DFT results

compound  symmetry  case  experiment  method  formation energy per atom [eV per atom]
Rb2PbPdF6  Fm-3m, cubic  -  -  r2SCAN  -2.38
AgB3S5  P1, triclinic  -  -  r2SCANh  -0.33
UTaN3  Pnma, orthorhombic  -  -  r2SCAN  -1.36
Pb2VTcO6  P4/mbm, tetragonal  -  -  r2SCAN  -1.79
VOBrF  P4mm, tetragonal  -  -  r2SCAN+U  -2.15
Ba2SeIBr  P2_1/m, monoclinic  -  -  PBE  -2.02
Li2NiF5  P-1, triclinic  -  -  r2SCAN+U  -2.53
NaIrSn3  P3_121, trigonal  -  -  PBE  -0.15
NaBeSb  P2_13, cubic  -  -  r2SCAN  -0.14
La2UN2  P-3m1  -  -  HSE06  -1.20
SrYFe2O5  P4/mmm, tetragonal  -  -  r2SCAN  -2.55
Ti2V3Si  P6_3/mmc, hexagonal  ISPIN = 1  -  r2SCAN  -0.29
RbNbCl6  C2/c, monoclinic  -  -  PBE  -1.54
Hg3(AsO4)I  Cc, monoclinic  -  -  HSE06+D3  -0.69
BaSrNbMoO6  I-4, tetragonal  -  -  r2SCAN+rVV10  -2.98
BaNiS2  I2_12_12_1, orthorhombic  -  -  r2SCAN  -1.34
BaAlSi  P-6m2, hexagonal  -  -  r2SCAN+rVV10  -0.48
tetragonal CuCr2O4  I4_1/amd, tetragonal  -  formation enthalpy = -1293.3 kJ/mol, or -1.9149 eV/atom (tetragonal, 298 K)  r2SCAN+U  -1.92
RbPtP  P-6m2, hexagonal  -  -  r2SCAN+rVV10  -0.56
AgCuBr2  P4/nmm, tetragonal  -  -  r2SCAN+rVV10  -0.32
LiSiBO4  P1, triclinic  -  -  r2SCAN  -2.77
Sr2AgFeO6  I4/m, tetragonal  -  -  r2SCAN+U  -1.77
Cs2SiBr6  Fm-3m  -  -  r2SCAN+rVV10  -1.40
cubic PbTiO3  -  -  PbTiO3 (tetragonal, P4mm): formation enthalpy = -1145.2 kJ/mol (298 K)  r2SCAN  -2.51